Calculated properties

With PET-OMat-S (machine-learned potential), we obtain for cubic InMgScZn [F-43m, #216] an incompressibility of 56 GPa.